{"formula": "bare tetragonal SrTiO3(001), TiO2-ended", "case": "ordered monolayer of the amine C12H27N (R-NH2 → RNH2*, R = dodecyl)", "xc": "rev-vdW-DF2", "remark": "not checked against measurements; a small difference, which magnifies errors", "differential reaction energy per molecule from 3.30 to 4.95 molecules/nm² (negative = favorable) [eV]": -1.7}
{"formula": "non-crystalline Ga2O3", "case": "O atom (neighbours Ga at 1.83 Å (which has 4 O), Ga at 1.89 Å (5 O), Ga at 2.01 Å (6 O)), sample 6, generated by quenching, no defect introduced, smeared by 1 eV, energy axis anchored to the peak position measured for ZnO", "xc": "r2SCAN with a full core hole", "remark": "such values missed their lab check; a learned potential made the glass", "E_onset (O K-edge, σ = 0.25 Mb) [eV]": 532.82, "O K-edge absorption centroid position in the 528–548 eV window [eV]": 538.85, "O K-edge NEXAFS peak position (1st of 2) [eV]": 536.0, "position of the 2nd of 2 oxygen K-edge absorption peaks [eV]": 539.5}